Calculated properties

According to HISS, an O vacancy near the interface of SiO2 on Si3N4 (model 2) (5.4 Å into the amorphous SiO2 from interface 1, at a site bonded to 2 Si) (remark: one site in one model; shallow levels aren't counted; its rebonding leaves an atom further out short of a bond) has a stable charge state at the a-Si$_{3}$N$_{4}$ VBM of 2 e and a stable charge state at the CBM of amorphous Si$_{3}$N$_{4}$ of 0.00 e.